Zr(NEtMe)4 adsorbed on α-quartz SiO2(0001) with 9.7 geminal silanols per nm², molecular adsorption, coverage 0.70 nm⁻² by ωB97M-V//r²SCAN+rVV10 (remark: the same calculation in r2SCAN+rVV10 missed its lab check; at best metastable, as a reacted form is lower in r2SCAN+rVV10) -> adsorption energy E$_{ads}$ (negative = exothermic) -0.90 eV
diffusion of the Si vacancy along the Σ5 (210)[001] symmetric tilt grain boundary in fluorite NiSi2 by PBEsol (remark: not checked against measurements) -> segregation energy referenced to the identical defect in bulk NiSi$_{2}$ (negative values favor segregation) -0.04 eV
MgO (Fm$\bar{3}$m), Cu dopant on a Mg site ($\mathrm{Cu_{Mg}}$) by DD-RSH-CAM (remark: less sure for a partly filled d or f shell; the host's gap may be too wide; this method missed its lab check) -> E(+/0) - E$_{VBM}$ 2.12 eV, E$_{CBM}$ - E(+/0) 6.41 eV, E(0/-) - E$_{VBM}$ 6.11 eV, E$_{CBM}$ - E(0/-) 2.42 eV
bare W(110), reaction MoO2Cl2 → MoO2Cl* + Cl* at a full inhibitor layer of butylphosphonic acid (bound by BuPO3H2 → PC4H10O3* + ½ H2; 5.4 per nm²), less one molecule per cell,, 1.48 nm² cell by rev-vdW-DF2//r²SCAN+rVV10 (remark: not checked against measurements; other bonds change too; the inhibitors move aside, over an unknown barrier; the reference layer relaxed to a lower form) -> reaction energy from the separated reactants to the adsorbed products -2.13 eV
Rh adatom on Rh-terminated Pnma Rh2Si(100), without reconstruction, thermodynamically most stable termination by r²SCAN (remark: this method missed its lab check on pure metals' adatoms; a lower path may exist) -> activation energy for migration across [010] 1.53 eV, Q$_{⊥}$ (E$_{f}$ + E$_{m}$) for diffusion perpendicular to [010], stoichiometric crystal at 300 °C 2.02 eV
reaction Ru(tmm)* → Ru(CH2C(CH)CH2)* + H* on Ru/Si-terminated CsCl-type RuSi(110), tmm: trimethylenemethane by harmonic transition-state theory on optB88-vdW//rev-vdW-DF2 (remark: the same calculation in rev-vdW-DF2 missed its lab check on barriers) -> lg(k$_{fwd}$/s⁻¹) at 200 °C 1.3, lg(k$_{fwd}$/s⁻¹) at 300 °C 3.3, lg(k$_{fwd}$/s⁻¹) at 400 °C 4.7, lg(k$_{rev}$/s⁻¹) at 300 °C, site-normalised, unit coverages 5.3
perovskite-type SrTiO$_{3}$ in which hafnium replaces 3 of the titanium atoms in 8 formula units, one quasi-random realization, no residual stress by LDA (remark: not checked against measurements) -> ΔE$_{f}$ w.r.t. 0.625 SrTiO$_{3}$ + 0.375 SrHfO$_{3}$ (both perovskite) 72.7 meV per formula unit
unsupported (111) nanosheet comprising 5 cationic layers of orthorhombic Pbcn-ZrO$_{2}$, top and bottom surfaces each with 1 HF added per 48 Å², Miller indices of the 5.0 × 5.6 × 5.2 Å cell by one-shot HSE06 on r²SCAN+rVV10 orbitals and geometries (remark: not checked against measurements; the Pbcn crystal isn't quite a minimum; it may have no barrier to the lower form; only metastable) -> specific surface energy (mean of both faces, relative to the crystal and free HF at 0 K) 0.46 J/m², relative energy (references: bulk monoclinic P21/c and free HF, 0 K) 247.3 meV per cation, energy of adsorption on the initially bare film, per HF (negative when energetically favoured) -2.282 eV
CH$_{2}$NH(ads) → CHNH(ads) + H(ads) on C54-TiSi$_{2}$(131) (Si/Ti termination, a < b < c) by optB88-vdW//rev-vdW-DF2 (remark: not checked against measurements) -> energy change of the surface reaction, each species adsorbed on its own 0.17 eV
reaction Ni(Cp)* → Ni(cyclo[CCHCHCHCH])* + H* on Ni/Si-terminated NiSi(010) (axes b < a < c) by optB88-vdW//rev-vdW-DF2 (remark: the same calculation in rev-vdW-DF2 missed its lab check) -> activation energy from the adsorbed reactant 1.40 eV
polar o-phase (Pca21) Hf$_{0.5}$Zr$_{0.5}$O$_{2}$ (001) layer between two grounded Si-terminated MoSi$_{2}$ (001) contacts, 8 cation planes thick, ordered alloy, tetragonal MoSi2 strained to fit the film, abrupt single-domain model, polarization counted from cubic fluorite, at the interface that the polarization points away from by r²SCAN+rVV10 (remark: not checked against measurements) -> Zr(film)–Si(electrode) contacts per unit interface area 3.8 per nm², min. contact length (film Zr to electrode Si) 2.76 angstrom, mean separation of film Zr and electrode Si atoms in contact across the interface 3.06 angstrom, Hf(film)–Si(electrode) contacts per unit interface area 5.7 per nm², min. contact length (film Hf to electrode Si) 2.87 angstrom, mean separation of film Hf and electrode Si atoms in contact across the interface 3.17 angstrom
OH/H-terminated Si(100)-(2×1) (one of each per dimer, all OH on the same side of the dimer row), surface Si atom (bonded to O and 2 Si, and to F of the adsorbate; 1.5 Å below the adsorbate-free surface's top heavy atom) beside reacted XeF2 (split into Xe (with no bond to the surface) and 2 × F (on Si)), at a coverage of 0.85/nm² by HSE06 ΔSCF on r²SCAN+rVV10 geometries (remark: its lab check passed, but had no case like this; other products may be lower) -> E$_{B}$(Si 2p3/2) (adsorbate-free surface E$_{vac}$ = 0, calibrated to one experimental line) 105.74 eV, Si 2p3/2 CLS relative to the substrate component 2.06 eV
amorphous In-Ga oxide (In:Ga = 1:1), Ga atom (bonded to 4 O; 3.60 Å from the defect) at an O vacancy holding one H (charge -1; as H on metal; the missing O was bonded to 3 In and 1 Ga; nearest metals In at 2.0 Å, Ga at 2.1 Å, In at 2.2 Å, In at 2.4 Å and Ga at 3.2 Å) by HSE06 on r²SCAN geometries (remark: such values missed their lab check; a learned potential made the glass; it may ionize in a larger cell; metals trap two of the electrons, and in HSE06 such forms are almost never as stable as charge +1) -> ⁷¹Ga quadrupolar coupling constant C_Q 19.0 MHz
C$_{2}$H$_{4}$ on the mixed aluminum/nickel-terminated NiAl (110) surface by rev-vdW-DF2 -> vibrational zero-point energy change accompanying adsorption 0.05 eV, net Bader charge of the adsorbate -0.22 e, ΔΦ$_{ads}$ at an area of 0.94 nm² per adsorbate -0.47 eV, maximum harmonic vibrational wavenumber of the adsorbate 3101 cm⁻¹
the reaction CN* → C* + N* on Al-terminated θ-CuAl2(001) by r²SCAN+rVV10//rev-vdW-DF2 (remark: not checked against measurements; the surface itself rearranges) -> energy change of the surface reaction, each species adsorbed on its own -0.64 eV
reaction Ta(N(CH3)2)2(NH2)* + H* → Ta(N(CH3)2)(NH2)* + HN(CH3)2* on N-terminated ε-TaN(10-11) by r²SCAN+rVV10//rev-vdW-DF2 (remark: the same calculation in rev-vdW-DF2 missed its lab check; the saddle is only one stage's, and another may be higher; DFT didn't follow the whole path) -> energy barrier measured from the isolated adsorbed reactants 2.50 eV